| Compound | Space group | Case | Theory | Result |
|---|---|---|---|---|
| SrZnO2 | P3121 | - | r2SCAN | net spin moment 0.0 μB per atom |
| AgZn2InTe4 | I-4 | neutral Zn vacancy, Zn-rich | r²SCAN+rVV10 | energy of formation 2.1 eV |
| wurtsalt N2ZnZr | P3m1 | - | a fit to the RPA's screening (on r²SCAN's bands) | inverse screening radius 1.44 Å⁻¹ |
| AgGaPd2 | P4/mmm | - | r2SCAN | density 10.66 g/cm^3; decomposition energy (negative if stable) 30 meV atom⁻¹; atomization energy per atom 3.93 eV per atom; total DOS at the Fermi energy 0.28 per eV per atom |
| CdO3Sr2 | Cmcm | - | HSE06 | calculated band gap E_g 3.0 eV |
| N4Y3Zr | C2/m | - | r2SCAN | K_0 191 GPa |
| NbAsTe | Immm | - | r2SCAN | net spin moment 0.0 μB per atom |
| La17O36SbSc6 | P1 | - | PBEsol | G 42 GPa; Young's modulus E 114 GPa |
| In31SnN32 | Pm-3m | - | r2SCAN | K_0 184 GPa |
| In5P3S3 | Cm | - | r²SCAN+rVV10 | K_0 44 GPa |
| AlZr4N3 | P63/mmc | interstitial P | r2SCAN | single-atom phosphorus binding energy in the host 0.48 eV; volume occupied by a single inserted P atom 1.9 Å^3; change in total cell magnetisation on addition of one phosphorus atom 0.00 Bohr magnetons |
| Sc4As3Se | R-3m | - | r2SCAN | density 4.89 g/cm^3; decomposition energy (negative if stable) 9 meV atom⁻¹; atomization energy per atom 5.10 eV per atom; total DOS at the Fermi energy 0.26 per eV per atom |
| La2O5Zr | Pnma | - | HSE06 | calculated smallest valence-to-conduction band separation at the same k-point 5.20 eV |
| orthorhombic CdCu2GeS4 | - | - | r²SCANh | E_f -0.6 eV per atom |
| As7Au8O32V | C2 | - | r2SCAN | calculated band gap E_g 2.0 eV |
| CdHg2SeTe2 | Imm2 | - | HSE06 | calculated band gap E_g 0.4 eV |